Relaxed structures from a DFT study of the step C5H5* → C5H4* + H* (earlier: Cp is adsorbed alone) on bare Mo(110)

They can include metastable forms, forms that only their symmetry keeps from distorting, and reference structures, such as a clean host or a free molecule. Many lattices were held, and may come from another functional. Learned potentials proposed many of the starting structures, and made any amorphous part.

A slab (5 C, 5 H and 64 Mo atoms), relaxed in r2SCAN+rVV10 with the first 32 atoms held:
74
Lattice="10.8912 0 0 -3.6304 10.2683 0 0 0 19" pbc="T T F"
Mo 0.908 1.284 4.75
Mo 3.63 1.284 4.75
Mo 6.353 1.284 4.75
Mo 9.076 1.284 4.75
Mo 0 3.851 4.75
Mo 2.723 3.851 4.75
Mo 5.446 3.851 4.75
Mo 8.168 3.851 4.75
Mo -0.908 6.418 4.75
Mo 1.815 6.418 4.75
Mo 4.538 6.418 4.75
Mo 7.261 6.418 4.75
Mo -1.815 8.985 4.75
Mo 0.908 8.985 4.75
Mo 3.63 8.985 4.75
Mo 6.353 8.985 4.75
Mo 0 0 6.973
Mo 2.723 0 6.973
Mo 5.446 0 6.973
Mo 8.168 0 6.973
Mo -0.908 2.567 6.973
Mo 1.815 2.567 6.973
Mo 4.538 2.567 6.973
Mo 7.261 2.567 6.973
Mo -1.815 5.134 6.973
Mo 0.908 5.134 6.973
Mo 3.63 5.134 6.973
Mo 6.353 5.134 6.973
Mo -2.723 7.701 6.973
Mo 0 7.701 6.973
Mo 2.723 7.701 6.973
Mo 5.446 7.701 6.973
Mo 0.9 1.288 9.211
Mo 3.623 1.272 9.191
Mo 6.34 1.29 9.21
Mo 9.056 1.296 9.211
Mo 2.734 3.841 9.211
Mo 0 3.85 9.181
Mo 5.454 3.863 9.188
Mo 8.174 3.855 9.194
Mo -0.903 6.414 9.208
Mo 1.833 6.403 9.211
Mo 4.54 6.425 9.194
Mo 7.276 6.439 9.171
Mo -1.813 8.988 9.211
Mo 0.915 8.979 9.211
Mo 3.63 8.985 9.181
Mo 6.348 8.988 9.208
Mo 1.76 2.562 11.297
Mo 9.959 2.576 11.326
Mo -1.781 5.121 11.304
Mo 0.901 5.121 11.318
Mo 6.34 5.115 11.329
Mo -0.006 7.702 11.33
Mo 2.74 7.681 11.326
Mo 5.422 7.729 11.304
Mo 8.161 7.69 11.311
Mo -0.925 10.243 11.315
Mo 1.829 10.214 11.297
Mo -3.627 10.263 11.33
Mo 4.528 10.257 11.318
Mo 4.507 2.522 11.417
Mo 7.247 2.611 11.436
Mo 3.676 5.135 11.436
C 6.463 3.991 13.384
C 5.239 4.856 13.384
C 5.985 2.599 13.49
C 4.086 3.941 13.49
C 4.559 2.595 13.671
H 6.6 1.794 13.888
H 3.122 4.252 13.888
H 7.322 4.309 13.967
H 5.252 5.772 13.968
H 3.994 1.796 14.129

A slab (5 C, 5 H and 64 Mo atoms), relaxed in rev-vdW-DF2 with the first 32 atoms held:
74
Lattice="10.8912 0 0 -3.6304 10.2683 0 0 0 19" pbc="T T F"
Mo 0.908 1.284 4.75
Mo 3.63 1.284 4.75
Mo 6.353 1.284 4.75
Mo 9.076 1.284 4.75
Mo 0 3.851 4.75
Mo 2.723 3.851 4.75
Mo 5.446 3.851 4.75
Mo 8.168 3.851 4.75
Mo -0.908 6.418 4.75
Mo 1.815 6.418 4.75
Mo 4.538 6.418 4.75
Mo 7.261 6.418 4.75
Mo -1.815 8.985 4.75
Mo 0.908 8.985 4.75
Mo 3.63 8.985 4.75
Mo 6.353 8.985 4.75
Mo 0 0 6.973
Mo 2.723 0 6.973
Mo 5.446 0 6.973
Mo 8.168 0 6.973
Mo -0.908 2.567 6.973
Mo 1.815 2.567 6.973
Mo 4.538 2.567 6.973
Mo 7.261 2.567 6.973
Mo -1.815 5.134 6.973
Mo 0.908 5.134 6.973
Mo 3.63 5.134 6.973
Mo 6.353 5.134 6.973
Mo -2.723 7.701 6.973
Mo 0 7.701 6.973
Mo 2.723 7.701 6.973
Mo 5.446 7.701 6.973
Mo 0.899 1.287 9.205
Mo 3.622 1.272 9.187
Mo 6.34 1.291 9.207
Mo 9.056 1.295 9.206
Mo 0 3.85 9.178
Mo 2.734 3.84 9.207
Mo 5.453 3.861 9.181
Mo 8.174 3.854 9.188
Mo -0.903 6.414 9.203
Mo 1.833 6.403 9.206
Mo 4.54 6.424 9.188
Mo 7.275 6.438 9.167
Mo -1.813 8.987 9.206
Mo 0.914 8.978 9.205
Mo 3.63 8.985 9.178
Mo 6.348 8.988 9.203
Mo 1.759 2.56 11.292
Mo 9.957 2.577 11.321
Mo -1.782 5.124 11.298
Mo 0.903 5.121 11.312
Mo 6.337 5.111 11.319
Mo -0.006 7.702 11.324
Mo 2.74 7.68 11.321
Mo 5.425 7.729 11.298
Mo 8.161 7.691 11.307
Mo -0.925 10.243 11.311
Mo 1.827 10.213 11.292
Mo -3.628 10.263 11.324
Mo 4.527 10.26 11.312
Mo 4.508 2.525 11.405
Mo 7.249 2.607 11.426
Mo 3.672 5.136 11.426
C 6.466 3.991 13.372
C 5.237 4.86 13.372
C 5.987 2.594 13.479
C 4.08 3.942 13.479
C 4.554 2.589 13.658
H 6.604 1.783 13.884
H 3.11 4.253 13.885
H 7.331 4.311 13.964
H 5.25 5.782 13.964
H 3.986 1.786 14.128

A slab (5 C, 5 H and 64 Mo atoms), relaxed in PBEsol with the first 32 atoms held:
74
Lattice="10.8912 0 0 -3.6304 10.2683 0 0 0 19" pbc="T T F"
Mo 0.908 1.284 4.75
Mo 3.63 1.284 4.75
Mo 6.353 1.284 4.75
Mo 9.076 1.284 4.75
Mo 0 3.851 4.75
Mo 2.723 3.851 4.75
Mo 5.446 3.851 4.75
Mo 8.168 3.851 4.75
Mo -0.908 6.418 4.75
Mo 1.815 6.418 4.75
Mo 4.538 6.418 4.75
Mo 7.261 6.418 4.75
Mo -1.815 8.985 4.75
Mo 0.908 8.985 4.75
Mo 3.63 8.985 4.75
Mo 6.353 8.985 4.75
Mo 0 0 6.973
Mo 2.723 0 6.973
Mo 5.446 0 6.973
Mo 8.168 0 6.973
Mo -0.908 2.567 6.973
Mo 1.815 2.567 6.973
Mo 4.538 2.567 6.973
Mo 7.261 2.567 6.973
Mo -1.815 5.134 6.973
Mo 0.908 5.134 6.973
Mo 3.63 5.134 6.973
Mo 6.353 5.134 6.973
Mo -2.723 7.701 6.973
Mo 0 7.701 6.973
Mo 2.723 7.701 6.973
Mo 5.446 7.701 6.973
Mo 7.277 6.441 9.143
Mo 0.899 1.288 9.183
Mo 3.621 1.27 9.164
Mo 6.338 1.29 9.183
Mo 9.054 1.297 9.184
Mo 2.734 3.839 9.183
Mo 0 3.85 9.155
Mo 5.455 3.864 9.153
Mo 8.175 3.856 9.164
Mo -0.902 6.414 9.181
Mo 1.835 6.402 9.184
Mo 4.541 6.426 9.164
Mo -1.813 8.988 9.183
Mo 0.915 8.978 9.183
Mo 3.63 8.985 9.155
Mo 6.348 8.988 9.18
Mo 1.757 2.559 11.24
Mo -1.782 5.124 11.245
Mo 5.425 7.729 11.244
Mo 1.827 10.21 11.24
Mo 9.957 2.578 11.267
Mo 0.902 5.122 11.257
Mo 6.337 5.112 11.267
Mo -0.004 7.702 11.268
Mo 2.742 7.68 11.267
Mo 8.163 7.693 11.252
Mo -0.926 10.242 11.256
Mo -3.629 10.264 11.268
Mo 4.528 10.259 11.257
Mo 4.508 2.524 11.354
Mo 7.244 2.611 11.376
Mo 3.678 5.133 11.376
C 6.456 3.978 13.282
C 5.228 4.846 13.282
C 5.974 2.58 13.376
C 4.07 3.926 13.376
C 4.543 2.574 13.572
H 6.594 1.767 13.782
H 3.098 4.239 13.782
H 7.308 4.293 13.896
H 5.241 5.755 13.896
H 3.981 1.78 14.065

A slab (5 C, 5 H and 64 Mo atoms), relaxed in r2SCAN+rVV10 with the first 32 atoms held:
74
Lattice="10.8912 0 0 -3.6304 10.2683 0 0 0 20" pbc="T T F"
Mo 0.908 1.284 4.75
Mo 3.63 1.284 4.75
Mo 6.353 1.284 4.75
Mo 9.076 1.284 4.75
Mo 0 3.851 4.75
Mo 2.723 3.851 4.75
Mo 5.446 3.851 4.75
Mo 8.168 3.851 4.75
Mo -0.908 6.418 4.75
Mo 1.815 6.418 4.75
Mo 4.538 6.418 4.75
Mo 7.261 6.418 4.75
Mo -1.815 8.985 4.75
Mo 0.908 8.985 4.75
Mo 3.63 8.985 4.75
Mo 6.353 8.985 4.75
Mo 0 0 6.973
Mo 2.723 0 6.973
Mo 5.446 0 6.973
Mo 8.168 0 6.973
Mo -0.908 2.567 6.973
Mo 1.815 2.567 6.973
Mo 4.538 2.567 6.973
Mo 7.261 2.567 6.973
Mo -1.815 5.134 6.973
Mo 0.908 5.134 6.973
Mo 3.63 5.134 6.973
Mo 6.353 5.134 6.973
Mo -2.723 7.701 6.973
Mo 0 7.701 6.973
Mo 2.723 7.701 6.973
Mo 5.446 7.701 6.973
Mo 3.607 1.25 9.155
Mo 0.911 1.281 9.198
Mo 6.343 1.287 9.216
Mo 9.082 1.279 9.182
Mo 2.731 3.845 9.211
Mo 5.443 3.848 9.212
Mo 0.004 3.853 9.191
Mo 8.145 3.877 9.222
Mo -0.897 6.419 9.206
Mo 1.814 6.421 9.181
Mo 4.566 6.402 9.224
Mo 7.26 6.416 9.206
Mo -1.832 8.967 9.208
Mo 0.905 8.989 9.2
Mo 3.632 8.989 9.186
Mo 6.347 8.992 9.205
Mo 0.014 0.032 11.332
Mo 2.706 0.013 11.337
Mo 5.464 0.018 11.328
Mo 8.174 0.003 11.337
Mo 7.391 2.534 11.315
Mo -0.891 2.578 11.317
Mo 1.827 2.595 11.32
Mo 0.915 5.147 11.335
Mo -1.773 5.158 11.315
Mo 3.572 5.235 11.323
Mo -2.724 7.706 11.305
Mo 0.028 7.71 11.324
Mo 2.717 7.73 11.309
Mo 5.454 7.763 11.308
Mo 4.466 2.554 11.434
Mo 6.371 5.168 11.667
H 4.171 0.861 12.472
C 5.194 3.746 13.101
H 7.186 2.703 13.443
C 6.617 3.658 13.361
C 4.858 5.101 13.455
H 3.836 5.516 13.533
C 7.121 4.914 13.846
C 6.021 5.817 13.892
H 8.123 5.101 14.213
H 6.037 6.828 14.28

A slab (5 C, 5 H and 64 Mo atoms), relaxed in rev-vdW-DF2 with the first 32 atoms held:
74
Lattice="10.8912 0 0 -3.6304 10.2683 0 0 0 20" pbc="T T F"
Mo 0.908 1.284 4.75
Mo 3.63 1.284 4.75
Mo 6.353 1.284 4.75
Mo 9.076 1.284 4.75
Mo 0 3.851 4.75
Mo 2.723 3.851 4.75
Mo 5.446 3.851 4.75
Mo 8.168 3.851 4.75
Mo -0.908 6.418 4.75
Mo 1.815 6.418 4.75
Mo 4.538 6.418 4.75
Mo 7.261 6.418 4.75
Mo -1.815 8.985 4.75
Mo 0.908 8.985 4.75
Mo 3.63 8.985 4.75
Mo 6.353 8.985 4.75
Mo 0 0 6.973
Mo 2.723 0 6.973
Mo 5.446 0 6.973
Mo 8.168 0 6.973
Mo -0.908 2.567 6.973
Mo 1.815 2.567 6.973
Mo 4.538 2.567 6.973
Mo 7.261 2.567 6.973
Mo -1.815 5.134 6.973
Mo 0.908 5.134 6.973
Mo 3.63 5.134 6.973
Mo 6.353 5.134 6.973
Mo -2.723 7.701 6.973
Mo 0 7.701 6.973
Mo 2.723 7.701 6.973
Mo 5.446 7.701 6.973
Mo 3.608 1.252 9.149
Mo 0.912 1.282 9.193
Mo 6.343 1.288 9.211
Mo 9.082 1.28 9.178
Mo 2.732 3.845 9.208
Mo 0.004 3.853 9.188
Mo 5.444 3.85 9.209
Mo 8.146 3.878 9.216
Mo -0.896 6.421 9.201
Mo 1.814 6.421 9.177
Mo 4.568 6.403 9.219
Mo 7.259 6.414 9.202
Mo -1.832 8.968 9.201
Mo 0.906 8.989 9.196
Mo 3.633 8.989 9.181
Mo 6.349 8.994 9.2
Mo 0.015 0.033 11.327
Mo 2.704 0.015 11.328
Mo 5.475 0.011 11.321
Mo 8.175 0.004 11.333
Mo 7.389 2.536 11.308
Mo -0.885 2.577 11.312
Mo 1.829 2.598 11.317
Mo 0.912 5.149 11.332
Mo -1.774 5.161 11.307
Mo 3.568 5.241 11.315
Mo 0.027 7.711 11.317
Mo 2.715 7.734 11.309
Mo 8.166 7.704 11.301
Mo 5.457 7.762 11.301
Mo 4.47 2.556 11.424
Mo 6.369 5.163 11.661
H 4.176 0.857 12.469
C 5.217 3.723 13.096
H 7.235 2.703 13.448
C 6.644 3.655 13.362
C 4.855 5.081 13.436
H 3.816 5.479 13.519
C 7.13 4.928 13.839
C 6.011 5.82 13.877
H 8.136 5.135 14.21
H 6.012 6.839 14.266

A slab (5 C, 5 H and 64 Mo atoms), relaxed in PBEsol with the first 32 atoms held:
74
Lattice="10.8912 0 0 -3.6304 10.2683 0 0 0 20" pbc="T T F"
Mo 0.908 1.284 4.75
Mo 3.63 1.284 4.75
Mo 6.353 1.284 4.75
Mo 9.076 1.284 4.75
Mo 0 3.851 4.75
Mo 2.723 3.851 4.75
Mo 5.446 3.851 4.75
Mo 8.168 3.851 4.75
Mo -0.908 6.418 4.75
Mo 1.815 6.418 4.75
Mo 4.538 6.418 4.75
Mo 7.261 6.418 4.75
Mo -1.815 8.985 4.75
Mo 0.908 8.985 4.75
Mo 3.63 8.985 4.75
Mo 6.353 8.985 4.75
Mo 0 0 6.973
Mo 2.723 0 6.973
Mo 5.446 0 6.973
Mo 8.168 0 6.973
Mo -0.908 2.567 6.973
Mo 1.815 2.567 6.973
Mo 4.538 2.567 6.973
Mo 7.261 2.567 6.973
Mo -1.815 5.134 6.973
Mo 0.908 5.134 6.973
Mo 3.63 5.134 6.973
Mo 6.353 5.134 6.973
Mo -2.723 7.701 6.973
Mo 0 7.701 6.973
Mo 2.723 7.701 6.973
Mo 5.446 7.701 6.973
Mo 3.606 1.248 9.124
Mo 0.911 1.282 9.169
Mo 6.342 1.286 9.186
Mo 9.08 1.281 9.155
Mo 2.73 3.844 9.182
Mo 5.444 3.849 9.176
Mo 0.003 3.854 9.164
Mo 8.146 3.88 9.192
Mo -0.896 6.421 9.177
Mo 1.816 6.42 9.156
Mo 4.569 6.403 9.195
Mo 7.262 6.419 9.175
Mo -1.832 8.967 9.177
Mo 0.906 8.988 9.172
Mo 3.633 8.989 9.159
Mo 6.349 8.994 9.175
Mo -2.724 7.705 11.246
Mo 0.011 0.033 11.271
Mo 2.706 0.014 11.272
Mo 5.468 0.009 11.268
Mo 8.176 0.002 11.279
Mo 7.387 2.534 11.26
Mo -0.889 2.576 11.259
Mo 1.821 2.594 11.263
Mo 0.914 5.147 11.277
Mo -1.772 5.158 11.257
Mo 3.571 5.234 11.272
Mo 0.027 7.71 11.263
Mo 2.717 7.729 11.253
Mo 5.454 7.764 11.25
Mo 4.468 2.553 11.359
Mo 6.369 5.165 11.59
H 4.164 0.867 12.388
C 5.201 3.747 12.998
C 6.629 3.66 13.249
H 7.207 2.689 13.346
C 4.86 5.107 13.339
H 3.821 5.528 13.423
C 7.133 4.923 13.732
C 6.026 5.829 13.775
H 8.145 5.112 14.104
H 6.039 6.849 14.167
